At the r2SCAN+rVV10 level, a freestanding (010)-oriented HfO₂ thin film 6 cation layers thick, cut from the ferroelectric orthorhombic Pca2_1 phase (polar axis: c, substitution: 3 O → 2 N, substitutions per face per cell: 1, cell area: 26 Å²) (remark: not checked against measurements) shows a bulk-normalized polar displacement at the slab center (component along the bulk polarization) of 97 %, an in-plane polar displacement of cations relative to anions at the film centre (magnitude) of 0.280 Å and a magnitude of the out-of-plane cation off-centering relative to the anions at the slab center of 0.000 Å. At the r2SCAN+rVV10 level, a freestanding (001)-oriented Hf₀.₅Zr₀.₅O₂ thin film 6 cation layers thick, cut from the ferroelectric orthorhombic Pca2_1 phase (polar axis c, Hf and Zr in alternate planes, in-plane lattice relaxed, with areas as cut, with 1 × (OH⁻ added on the positive face and H⁺ added on the negative face) per 26 Å² cell) (remark: not checked against measurements) shows a bulk-normalized polar displacement at the slab center (component along the bulk polarization) of 109 %, an in-plane polar displacement of cations relative to anions at the film centre (magnitude) of 0.004 Å and a polar displacement of cations relative to anions at the film center, toward the positive surface of 0.316 Å. According to r2SCAN+rVV10, a freestanding (110)-oriented ZrO₂ thin film 10 cation layers thick, cut from the ferroelectric orthorhombic Pca2_1 phase (polar axis [001], no adsorbates) (remark: not checked against measurements) has a bulk-normalized polar displacement at the slab center (component along the bulk polarization) of 99 %, an in-plane polar displacement of cations relative to anions at the film centre (magnitude) of 0.287 Å and a magnitude of the out-of-plane cation off-centering relative to the anions at the slab center of 0.000 Å.